Calculated properties

formula, space group, functional, result
La13Al2, P-1, DFT-r2SCAN, occupation n_5d per La atom 2.3; occupied La 5d band centre relative to E_F -1.01 eV; occupation n_4f per La atom 0.1; occupied La 4f band centre relative to E_F -0.67 eV; occupation n_3p per Al atom 2.0; occupied Al 3p band centre relative to E_F -1.40 eV
ScCu3, R-3m, DFT-r2SCAN, occupation n_3d per Sc atom 1.9; occupied Sc 3d band centre relative to E_F -2.15 eV; occupation n_3d per Cu atom 9.7; occupied Cu 3d band centre relative to E_F -3.32 eV
Am5Ta2O12, C2/m, DFT-r2SCAN, occupation n_2p per O atom 4.8; occupied O 2p band centre relative to E_F -4.93 eV
Cu5Al, P-62m, DFT-r2SCAN, occupation n_3d per Cu atom 9.8; occupied Cu 3d band centre relative to E_F -3.34 eV; occupation n_3p per Al atom 2.9; occupied Al 3p band centre relative to E_F -4.02 eV
C11H12F2O4, C2, r²SCAN+rVV10, occupation n_2p per F atom 5.3; DOS-weighted average of E − E_VBM over occupied F 2p states -5.95 eV
Zr4InAlN2, P-6m2, DFT-r2SCAN, occupation n_4d per Zr atom 2.8; occupied Zr 4d band centre relative to E_F -2.74 eV; occupation n_5s per In atom 1.1; occupied In 5s band centre relative to E_F -5.68 eV; occupation n_5p per In atom 2.2; occupied In 5p band centre relative to E_F -2.77 eV
RbCdAuS2, Pcca, r²SCAN+rVV10, occupation n_4p per Rb atom 6.0; DOS-weighted average of E − E_VBM over occupied Rb 4p states -10.77 eV; occupation n_4d per Cd atom 10; DOS-weighted average of E − E_VBM over occupied Cd 4d states -8.05 eV; occupation n_5d per Au atom 9.6; DOS-weighted average of E − E_VBM over occupied Au 5d states -3.29 eV
TlHSO4, P2_1/m, DFT-r2SCAN, occupation n_6s per Tl atom 1.9; DOS-weighted average of E − E_VBM over occupied Tl 6s states -1.88 eV; occupation n_6p per Tl atom 0.4; DOS-weighted average of E − E_VBM over occupied Tl 6p states -3.62 eV; occupation n_1s per H atom 0.4; DOS-weighted average of E − E_VBM over occupied H 1s states -8.60 eV
Fe2As2O7·2H2O, P2_1/c, r²SCAN+U, occupation n_4p per As atom 1.2; DOS-weighted average of E − E_VBM over occupied As 4p states -6.78 eV; occupation n_2p per O atom 5.0; DOS-weighted average of E − E_VBM over occupied O 2p states -4.81 eV
Ni6S5, Cmc2_1, DFT-r2SCAN, occupation n_3d per Ni atom 8.7; occupied Ni 3d band centre relative to E_F -2.31 eV; occupation n_3p per S atom 4.6; occupied S 3p band centre relative to E_F -4.99 eV
La2RhIr, Amm2, DFT-r2SCAN, occupation n_5d per Ir atom 8.1; occupied Ir 5d band centre relative to E_F -2.04 eV
Ac4N2Se2S, C2/m, r²SCAN+rVV10, occupation n_6d per Ac atom 1.6; DOS-weighted average of E − E_VBM over occupied Ac 6d states -2.36 eV; occupation n_5f per Ac atom 0.5; DOS-weighted average of E − E_VBM over occupied Ac 5f states -2.14 eV; occupation n_2p per N atom 3.8; DOS-weighted average of E − E_VBM over occupied N 2p states -0.92 eV